Calculated properties

## Ga2TeSe, two-dimensional crystal, bilayer, 180° twist, Se above a hollow site
HSEsol results
calculated minimum direct band gap: 1.710 eV